First-principles data

## Mg$_{2}$ZnO$_{3}$(100) (space group Cmc2$_{1}$, No. 36), 4.9-Å-thick slab
HSEsol results
calculated smallest direct gap: 3.793 eV